Simulation summary

At the r²SCAN+rVV10 level, 2H-MoS2 (P63/mmc) with Cl on 1.56% of the S sites (5.8×10²⁰ cm⁻³) (bulk layered crystal, periodic array of neutral dopants, at the undoped r2SCAN+rVV10 lattice, site symmetry m) (remark: not checked against measurements; another form is close in energy, and other methods may prefer it) shows a mean linear lattice strain if the cell were freed of 0.059 %, a lattice strain along c if the cell were freed of 0.068 %, a lattice strain perpendicular to c if the cell were freed of 0.055 %, a linear lattice strain per dopant density of 1.03 Å³ and a computed change in the band gap from the dopants' lattice strain alone of 0.003 eV.

At the DFT (PBEsol) level, the band of the antisymmetric Hf-O stretch of O bonded to three Hf and Mo (mixed with the antisymmetric Mo-F stretch of F bonded to Hf and Mo; the lower in wavenumber of 2 such; one mode per cell) at the reacting site after the step O-H* + MoF6 → O-MoF5* + HF on hydroxylated (-111) surface of monoclinic HfO2 with 2.3 terminal OH/nm² and 2.3 bridging OH/nm² (1.3 nm² cell) (remark: not checked against measurements; other bonds also changed, which the equation doesn't show; the product may have lower forms; less sure, as it couples to atoms that were held; rough, from few k-points) shows an infrared intensity (per cell, summed over both in-plane directions) of 77 km/mol.

At the DFT (r2SCAN) level, an O atom (bonded to 2 In and 2 Ga; 3.52 Å from the defect) at interstitial H (charge -1; as a hydroxyl; nearest metals Ga at 2.6 Å, In at 2.7 Å, In at 2.8 Å, In at 3.0 Å and In at 3.4 Å) in a-InGaZnO (In:Ga:Zn = 3:2:1) (remark: such values missed their lab check; a learned potential made the glass; it may ionize in a larger cell; metals trap two of the electrons, and in HSE06 such forms are almost never as stable as charge +1) shows a quadrupole coupling C_Q of ¹⁷O of -2.29 MHz and a field-gradient asymmetry η of 0.54.

At the r²SCAN+rVV10 level, an adsorbed W cluster of 3 atoms on alpha-cristobalite SiO2 (101) having 4.9 Si-H sites per nm² (remark: this method missed its lab check; reactions weren't searched for, so a lower one may exist) shows an energy of a form that breaks surface bonds, relative to the lowest intact form of -3.82 eV.

According to hybrid DFT (HSE06), an O vacancy close to the interface between SiO2 and 4H-SiC(1-100) (1.3 Å into the amorphous SiO2 from interface 1, at a site bonded to 2 Si) (remark: one site in one model; a metastable level; its rebonding leaves an atom further out short of a bond; not converged with the cell's size; this method missed its lab check; includes rebonding) has a vertical level above valence band of 4H-SiC (charge +2 to +1) of 2.56 eV, a relaxation energy after the vertical transition (charge +2 to +1) of 1.89 eV and a mass-weighted displacement ΔQ between the charge states (+2/+1) of 5.3 amu^½ Å.

According to DFT (r2SCAN), vacancy-mediated Sb diffusion in Ta (tantalum metal) [Im-3m] (on Ta's site, paired with a vacancy of Ta) has a Bader charge of Sb (at the transition state) of -1.08 e, a magnetic moment of Sb (at the transition state) of 0 μB, a relaxation volume (at the transition state) of -4.7 Å³ and a shortest Sb-Ta distance (at the transition state) of 2.88 Å.

At the DFT (r2SCAN) level, an O atom (bonded to 1 In and 2 Ga; 3.46 Å from the defect) at an O vacancy holding one H (charge -1; as H on metal; the missing O was bonded to 3 Ga; nearest metals Ga at 1.9 Å, Ga at 2.1 Å, Ga at 2.4 Å, Ga at 2.7 Å and Ga at 3.4 Å) in amorphous In-Ga oxide (In:Ga = 1:2) (remark: such values missed their lab check; a learned potential made the glass; it may ionize in a larger cell; metals trap two of the electrons, and in HSE06 such forms are almost never as stable as charge +1; the sign means little, as η is near 1) shows a quadrupole coupling C_Q of ¹⁷O of 5.04 MHz and a field-gradient asymmetry η of 0.98.

At the RPBE//r²SCAN+rVV10 level, the reaction Zr* + F* + Hacnac(g) → Zr(acnac)* + HF(g) (acnac = 4-iminopent-2-en-2-olate) at a top Zr atom (originally bonded to 6 F; already out on the surface, 6.4 Å from its lattice site) on ZrO2(-111) (monoclinic, fluorinated surface, 18.0 F/nm²) (in a rebuilt form of the surface, 1.33 nm² cell) (remark: not checked against measurements; includes a rearrangement of the surface; the surface has many rebuilt forms, and lower ones may exist; the surface is metastable, as it has a lower form) shows a reaction energy of the ligand's uptake of 0.60 eV.

According to PBEsol ΔSCF on r²SCAN+rVV10 geometries, a surface O atom (bonded to H and 2 La, and to Zr of the adsorbate; level with the adsorbate-free surface's top heavy atom; one of 2 alike) beside the adsorbed product of the step O-Zr(C5H5)(NMe2)2* + H2O → O-Zr(C5H5)(NMe2)(OH)* + HNMe2 (earlier: ZrCp(NMe2)3 binds at O-H and loses NMe2 as HNMe2) on hydroxyl-terminated hexagonal La2O3(0001) with a surface OH density of 10.0 nm⁻² (coverage 0.83 per nm²) (remark: its lab check passed, but had no case like this; one of several forms of this termination; the surface is metastable, as it has a lower form; the product may have lower forms; a little less sure, as it converged slowly) has a core-level O 1s binding energy (from the vacuum level of the adsorbate-free surface, calibrated to one measured line) of 534.46 eV.

According to hybrid DFT (HSE06), Hf on Al's site next to Zr on Al's site in alpha-Al2O3 [R-3c] (charge +1, spin 1/2, about C3 symmetry, nucleus: Zr with 6 O at 2.02 to 2.18 Å, part of the defect and with the most spin) has a net spin on the atom (in its Voronoi cell) of 0.442 electrons, a net s spin on the atom (in its PAW sphere) of 0.038 electrons, a net p spin on the atom (in its PAW sphere) of -0.002 electrons, a net d spin on the atom (in its PAW sphere) of 0.339 electrons and a net f spin on the atom (in its PAW sphere) of 0.002 electrons.

At the HSE06 on r²SCAN geometries level, an O atom (bonded to 3 Ga; 3.63 Å from the defect) at an O vacancy holding one H (charge +1; as H on metal; the missing O was bonded to 2 Ga; nearest metals Ga at 1.8 Å, Ga at 2.4 Å, Zn at 2.7 Å, Ga at 2.9 Å and Zn at 3.0 Å) in amorphous In-Ga-Zn oxide (In:Ga:Zn = 1:4:1) (remark: such values missed their lab check; a learned potential made the glass) shows a quadrupole coupling C_Q of ¹⁷O of 3.68 MHz.

According to rev-vdW-DF2//r²SCAN+rVV10, the reaction I(g) → I(surface) on initially unpassivated TiN(100) with iodine adsorbed to an areal density of 2.8 atoms/nm² (0.71 nm² cell) (remark: not checked against measurements) has a mean reaction energy (from zero up to this coverage) of -2.79 eV.

At the DFT (r2SCAN) level, Ti substituting for Si at the Si-core Lomer edge dislocation in SiC (silicon carbide) [F-43m] (Burgers vector 1/2⟨110⟩, line along ⟨110⟩, glide plane (001), core structure: 5/7 ring, one defect per 12.3 Å of line) (remark: the crystal between the cell's cores is strongly sheared) shows a distance from Ti to its nearest atom (in the bulk, charge 0) of 2.00 Å, a Löwdin charge of Ti (in the bulk, charge 0) of 1.16 e and a relaxation volume (in the bulk, charge 0) of 5.3 Å³.

At the ωB97X-D3(BJ) level, the product adduct Zr(N(CH3)2)3I···HN(CH3)2 of the gas-phase protolysis of Zr(N(CH3)2)4 by HI (singlet) shows a Zr-N distance (bond that the reaction breaks) of 2.52 Å, a Zr-N Mayer bond order (bond that the reaction breaks) of 0.27, a H-I distance (bond that the reaction breaks) of 3.22 Å, a H-I Mayer bond order (bond that the reaction breaks) of 0.00, a Zr-I distance (bond that the reaction forms) of 2.80 Å and a Zr-I Mayer bond order (bond that the reaction forms) of 0.92.

According to rev-vdW-DF2//r²SCAN+rVV10, the reaction N-SiHCl2* + N → N-SiCl2* + NH (hydrogen abstraction by a radical; following N-H* + SiHCl3 → N-SiHCl2* + HCl; the grafted Si is bonded to one NH of the surface) on β-Si3N4(0001) functionalized with 6.0 NH2 and 6.0 NH per square nanometer (1.50 nm² cell) (remark: not checked against measurements; no other adsorption site was searched) has an adsorption energy before reaction (negative if bound) of -0.14 eV.

According to optB88-vdW//rev-vdW-DF2, the reaction Co(Me-amd)2* → Co(Me-amd)* + Me-amd* on Co/Si-terminated CoSi2(110) (Me-amd: N,N'-dimethylacetamidinate) (remark: the same calculation in rev-vdW-DF2 missed its lab check; DFT didn't follow the whole path) has an activation barrier from the adsorbed reactant of 0.57 eV and an energy of the transition state relative to the gas-phase reactant of -2.93 eV.

According to DFT (r2SCAN), a Ga atom (bonded to 5 O at 1.87 to 2.15 Å) in a-InGaZnO (In:Ga:Zn = 2:3:1) (defect-free, quenched sample 7) (remark: such values missed their lab check; a learned potential made the glass) has a quadrupole coupling C_Q of ⁷¹Ga of 29.7 MHz and a field-gradient asymmetry η of 0.26.

At the DFT (r2SCAN) level, an additional O atom in a-Zr41Si11N48 (in one cell, at the highest saddle of the easiest endless path, with nearby atoms Zr 2.04, Zr 2.06, Si 2.36 Å away, without zero-point energy) (remark: not checked against measurements; a most stable site has a host atom moved to another place, and a lower one may have been missed; for H in metallic glasses such barriers are mostly above the measured ones; a learned potential made the glass) shows an activation energy of diffusion of 2.31 eV.

According to harmonic transition-state theory on RPBE//rev-vdW-DF2, the reaction IrCp(CO)2* → IrCp(CO)* + CO* on Ir(211) precovered with 7.7 NH per nm² (1.82 nm² cell) (remark: may be too fast, as any rise to the separated fragments isn't counted) has a log10 of the forward rate constant in s⁻¹ (200 °C) of 5.4, a log10 of the forward rate constant in s⁻¹ (300 °C) of 6.7, a log10 of the forward rate constant in s⁻¹ (400 °C) of 7.7 and a log10 of the reaction probability per collision from the gas (300 °C, if the layer doesn't block it) of -11.3.

At the HSE06 on r²SCAN geometries level, an O atom (bonded to 2 In and 2 Zn; 2.97 Å from the defect) at an O vacancy (charge 0; the missing O was bonded to 1 In and 2 Zn; nearest metals In at 1.2 Å, Zn at 1.8 Å, Zn at 1.8 Å, In at 3.4 Å and Zn at 3.5 Å) in amorphous In-Zn mixed oxide with a molar In-to-Zn ratio of 1:1 (remark: such values missed their lab check; a learned potential made the glass; the sign means little, as η is near 1) shows a quadrupole coupling C_Q of ¹⁷O of 2.07 MHz.

According to DD-RSH-CAM, P(Mg) in normal spinel magnesium aluminum oxide (remark: a further charge may be stable) has a highest stable charge of 3 e and a lowest stable charge of -1 e.

According to RPBE//rev-vdW-DF2, the reaction Ti(N(CH3)2)2Cl2* → Ti(N(CH3)2)2Cl* + Cl* on Si-terminated C54-TiSi2(111) precovered with 17.6 Ti per nm² (1.36 nm² cell) (remark: the program warned about an electronic state) has an energy of the transition state relative to the gas-phase reactant of -2.16 eV and an energy of the transition state less that on the clean surface, both relative to the gas of -3.24 eV.

At the transition-state theory with Eckart tunneling on ωB97M-V//ωB97X-D3(BJ) level, the gas-phase protolysis Ti(OH)Br3 + H2O → Ti(OH)2Br2 + HBr (remark: this method missed its lab check on rates) shows a log10 of the rate constant in cm³ molecule⁻¹ s⁻¹ (100 °C, high-pressure limit) of -18.8, a log10 of the rate constant in cm³ molecule⁻¹ s⁻¹ (200 °C, high-pressure limit) of -17.7, a log10 of the rate constant in cm³ molecule⁻¹ s⁻¹ (300 °C, high-pressure limit) of -17.0 and a log10 of the rate constant in cm³ molecule⁻¹ s⁻¹ (400 °C, high-pressure limit) of -16.4.

According to DFT (PBEsol), the band of the umbrella of CH3 bonded to Ga (2 modes per cell) at the reacting site before the step O-GaMe2* + H2O → O-GaMe(OH)* + CH4 (earlier: GaMe3 binds at O-H and loses Me as CH4) on amorphous InGaZnO4 with 6.9 OH/nm² (1.2 nm² cell) (remark: such values missed their lab check in r2SCAN+rVV10; one small patch, and a learned potential made the glass; noisy force constants) has a harmonic wavenumber (intensity-weighted mean) of 1163 cm-1.

At the ωB97M-V//ωB97X-D3(BJ) level, the gas-phase dissociation MgCl(NEtMe)⁻ → MgCl⁻ + NEtMe (remark: not checked against measurements) shows a dissociation energy at 0 K of 1.88 eV.

According to DFT (PBEsol), migration of the Ca interstitial in α-quartz germanium oxide (path: the lowest for long-range travel along one line, charge +2) (remark: not checked against measurements) has a migration barrier of 0.22 eV, a migration volume (positive if pressure raises the barrier) of 0.0 Å³, a slope of the migration barrier with tensile biaxial strain in the (001) plane of -5 meV/%, a slope of the migration barrier with tensile strain under uniaxial stress along [100] (minimum over orientations) of -59 meV/% and a slope of the migration barrier with tensile strain under uniaxial stress along [100] (maximum over orientations) of 30 meV/%.

According to HSE06 on r²SCAN geometries, an O atom (bonded to 1 In, 2 Ga and 1 Zn; 2.69 Å from the defect) at interstitial H (charge -1; as a hydroxyl; nearest metals Ga at 2.3 Å, Ga at 2.4 Å, In at 2.5 Å, Ga at 2.6 Å and In at 2.9 Å) in a-InGaZnO (In:Ga:Zn = 1:2:1) (remark: such values missed their lab check; a learned potential made the glass; metals trap two of the electrons, and in HSE06 such forms are almost never as stable as charge +1; includes a lasting rearrangement of the glass) has a quadrupole coupling C_Q of ¹⁷O of 3.37 MHz.

At the r²SCAN on r²SCAN+rVV10 geometries level, a C atom (bonded to H and 2 C, and to Ru of the surface) of intact adsorbed 2,2,6,6-tetramethyl-3,5-heptanedione (enol) on clean Ru(0001) (coverage 0.63 per nm²) shows a Bader charge of C (ground state) of -0.19 e, a Bader charge of C (with the core hole, counting its charge) of -1.16 e and an adsorbate's gain of Bader electrons with the core hole (which overstates the charge transfer) of 0.86.

According to LC-ωPBE-D3(BJ)/SMD//B3LYP-D4, the wet-etch step in which HF in water breaks the Sn-O bond of the SnO cluster model Sn(OH)-OSnOH (3 further explicit waters, etchant at 1 mol/L, a path on which the metal first binds the new group) (remark: this method missed its lab check; rough, as its top isn't a saddle; the metal has fewer neighbors than in many solids, so may react far more easily than its film; the metal may hold too few waters; ωB97M-V's barriers on metals are below measured ones; forms with a further bridge, which can be much lower, were left out) has a Gibbs energy barrier at 25 °C (largest rise from the reactants or any minimum reached first) of 30.2 kJ/mol and a log10 of the Eyring rate per bond in s⁻¹ (25 °C, 1 mol/L of etchant) of 7.5.

At the DFT (r2SCAN) level, vacancy-mediated Zn diffusion in Ni2Al3 [P-3m1] (on Ni's site, paired with a vacancy of Ni) (remark: this method missed its lab check; an upper bound) shows an activation energy of diffusion at a fixed vacancy concentration of 2.85 eV.

According to DFT (PBEsol), the band of the symmetric stretch of H bonded to Mo and Si (mixed with the antisymmetric stretch of H bonded to Mo and Si; 2 modes per cell) at the reacting site before the step SiH3* → SiH2* + H* (earlier: SiH4 dissociates at its bond to H) on clean Mo(110) (1.1 nm² cell) (remark: not checked against measurements) has an infrared intensity (per cell, field normal to the surface) of 15 km/mol.

At the harmonic transition-state theory on RPBE//rev-vdW-DF2 level, the reaction Co(acac)2* → Co(acac)* + acac* on Co/Si-terminated CoSi(100) precovered with 1.9 acac per nm² (1.56 nm² cell, acac: acetylacetonate) (remark: a lower path may have been missed; only an estimate, as no saddle converged; may be too fast, as any rise to the separated fragments isn't counted) shows a log10 of the reaction probability per collision from the gas (300 °C, if the layer doesn't block it) of -38.1.